DFT results

We ran HSE06 on MnBeTe2 (space group Cm) (remark: not the ground state) and found that its average distance between Be and its 4 nearest neighbours is 2.473 Å and its average distance between Mn and its 4 nearest neighbours is 2.750 Å.